Calculated properties

1. SbTe2 in P-3m1, (10-10) surface: r2SCAN+D4 surface energy per unit area 0.20 J m-2
2. monoclinic Sn$_4$Ag$_3$Se$_8$ in C2/m, (31$\bar{1}$) facet: r2SCAN+rVV10 surface energy per unit area 0.50 J m-2
3. rhombohedral La$_4$Sr$_3$O$_9$ in R3, (01$\bar{1}$5) facet: r2SCAN surface energy per unit area 0.84 J m-2
4. L21 GaTaNi$_2$, (110) facet, spin polarisation off: r2SCAN+rVV10 surface energy per unit area 2.40 J m-2
5. rhombohedral TiZr$_3$C$_4$ in R$\bar{3}$m, (01$\bar{1}$8) facet: r2SCAN surface energy per unit area 1.67 J m-2
6. Hg3Sb2As4 in C2/c, (10-1) surface: r2SCAN+rVV10 surface energy per unit area 0.52 J m-2
7. Fe$_7$Ta$_6$ μ phase, (01$\bar{1}$2) facet: r2SCAN surface energy per unit area 2.98 J m-2
8. monoclinic C$_3$AsN$_3$F$_8$ in C2/c, (111) facet: r2SCAN+rVV10 (remark: perhaps lowered by a distortion) surface energy per unit area 0.11 J m-2
9. cubic Pd$_3$Gd in Pm$\bar{3}$m, (221) facet: r2SCAN surface energy per unit area 1.58 J m-2
10. SnGeO4 in Cmmm, (100) surface: r2SCAN surface energy per unit area 1.35 J m-2
11. monoclinic Zn$_2$TeS in Cm, (11$\bar{3}$) facet: r2SCAN+rVV10 surface energy per unit area 0.49 J m-2
12. monoclinic SnKCsS$_3$ in C2/m, (20$\bar{1}$) facet: r2SCAN surface energy per unit area 0.19 J m-2